At the r²SCAN level, hexagonal Zr3Nb2Ge3 (P6_3/mcm, hexagonal) shows a shear modulus of 72 GPa and a Young's modulus of 186 GPa.